Task: estimate the PBEsol on HSE06 geometries result for O$_{\mathrm{N}}$-V$_{\mathrm{N}}$ in AlN (charge +1, spin 1/2, about Cs symmetry, nucleus: Al with 3 N at 1.85 to 1.86 Å and 1 O at 1.90 Å, 3.19 Å from the atom with the most spin) (remark: the isotropic part lacks core polarization).
Answer: isotropic ²⁷Al HFCC 14.9 MHz and axial part b of the aluminum-27 hyperfine interaction (A∥ = A$_{iso}$ + 2b) 1.45 MHz

Q: What does PBEsol on HSE06 geometries give for Al$_{\mathrm{Si}}$-C$_{\mathrm{i}}$ in 4H-SiC [P6$_3$mc] (4H polytype, charge 0, spin 1/2, on the quasi-cubic site of Si, about Cs symmetry, nucleus: Al with 5 C at 1.94 to 2.17 Å, part of the defect, 2.17 Å from the atom with the most spin) (remark: the isotropic part lacks core polarization)?
A: The isotropic ²⁷Al HFCC is -4.57 MHz and the axial part b of the aluminum-27 hyperfine interaction (A∥ = A$_{iso}$ + 2b) is -0.38 MHz.

Q: What does DD-PBE0 on HSE06 geometries give for an In$_{\mathrm{Al}}$ center in α-Al$_2$O$_3$ [R-3c] (charge +1, spin 1/2, about C1 symmetry, nucleus: Al with 6 O at 1.85 to 1.97 Å, 3.23 Å from the atom with the most spin) (remark: the isotropic part lacks core polarization)?
A: The isotropic ²⁷Al HFCC is -7.16 MHz and the axial part b of the aluminum-27 hyperfine interaction (A∥ = A$_{iso}$ + 2b) is 0.60 MHz.

Task: estimate the DD-PBE0 on HSE06 geometries result for Al$_{\mathrm{Si}}$-H$_{\mathrm{i}}$ in β-Si$_3$N$_4$ [P6$_3$/m] (charge -1, spin 1/2, about Cs symmetry, nucleus: Al with 4 N at 1.83 to 1.84 Å, part of the defect, 2.59 Å from the atom with the most spin) (remark: this charge is never the stable one; the isotropic part lacks core polarization).
Answer: isotropic ²⁷Al HFCC -1.15 MHz and axial part b of the aluminum-27 hyperfine interaction (A∥ = A$_{iso}$ + 2b) 0.55 MHz

Q: What does r²SCAN on HSE06 geometries give for Al on Hf's site next to a vacancy of O in HfZrO4 [Pc] (polar orthorhombic phase, Hf and Zr in alternate (001) planes, charge 0, spin 1/2, on the O site with 2 Hf and 2 Zr at a mean 2.19 Å, about C1 symmetry, nucleus: Al with 6 O at 1.90 to 2.14 Å, part of the defect, 3.79 Å from the atom with the most spin) (remark: the isotropic part lacks core polarization)?
A: The isotropic ²⁷Al HFCC is 0.90 MHz and the axial part b of the aluminum-27 hyperfine interaction (A∥ = A$_{iso}$ + 2b) is 0.35 MHz.

Task: estimate the HSE06 result for Al$_{\mathrm{Si}}$-Fe$_{\mathrm{i}}$ in Si (charge +1, spin 2, about Cs symmetry, nucleus: Al with 4 Si at 2.37 to 2.51 Å and 1 Fe at 2.45 Å, part of the defect, 2.45 Å from the atom with the most spin) (remark: the isotropic part lacks core polarization).
Answer: isotropic ²⁷Al HFCC -5.40 MHz and axial part b of the aluminum-27 hyperfine interaction (A∥ = A$_{iso}$ + 2b) 1.56 MHz

Q: What does DD-PBE0 on HSE06 geometries give for an Al$_{\mathrm{Zr}}$ center in m-ZrO$_2$ (charge +1, spin 1, about C1 symmetry, nucleus: Al with 6 O at 1.85 to 2.10 Å, part of the defect, 2.1 Å from the atom with the most spin) (remark: a lower, rearranged state exists; the isotropic part lacks core polarization)?
A: The isotropic ²⁷Al HFCC is -7.45 MHz and the axial part b of the aluminum-27 hyperfine interaction (A∥ = A$_{iso}$ + 2b) is 0.42 MHz.

Task: estimate the HSE06 result for Al$_{\mathrm{Si}}$-C$_{\mathrm{Si}}$ in low quartz (SiO$_2$) (charge 0, spin 1/2, about C1 symmetry, nucleus: Al with 4 O at 1.70 to 1.84 Å, part of the defect, 3.62 Å from the atom with the most spin) (remark: the isotropic part lacks core polarization).
Answer: isotropic ²⁷Al HFCC -0.22 MHz and axial part b of the aluminum-27 hyperfine interaction (A∥ = A$_{iso}$ + 2b) 0.44 MHz

Task: estimate the PBEsol on HSE06 geometries result for Al on Sn's site next to a vacancy of O in rutile SnO2 [P42/mnm] (charge +2, spin 1/2, about Cs symmetry, nucleus: Al with 5 O at 1.79 to 2.03 Å, part of the defect, 2.03 Å from the atom with the most spin) (remark: the isotropic part lacks core polarization).
Answer: isotropic ²⁷Al HFCC -15.0 MHz and axial part b of the aluminum-27 hyperfine interaction (A∥ = A$_{iso}$ + 2b) 0.51 MHz

Task: estimate the DD-PBE0 on HSE06 geometries result for Al$_{\mathrm{Hf}}$-F$_{\mathrm{i}}$ in m-HfO$_2$ (charge -1, spin 1/2, about C1 symmetry, nucleus: Al with 5 O at 1.83 to 2.13 Å, part of the defect, 3.58 Å from the atom with the most spin) (remark: this charge is never the stable one; the isotropic part lacks core polarization).
Answer: isotropic ²⁷Al HFCC -0.15 MHz and axial part b of the aluminum-27 hyperfine interaction (A∥ = A$_{iso}$ + 2b) 0.32 MHz

Task: estimate the r²SCAN on HSE06 geometries result for Al on Ga's site next to interstitial N in wurtzite GaN [P63mc] (charge +1, spin 1, about Cs symmetry, nucleus: Al with 4 N at 1.85 to 1.90 Å, part of the defect, 2.69 Å from the atom with the most spin) (remark: the isotropic part lacks core polarization).
Answer: isotropic ²⁷Al HFCC 28.2 MHz and axial part b of the aluminum-27 hyperfine interaction (A∥ = A$_{iso}$ + 2b) 4.10 MHz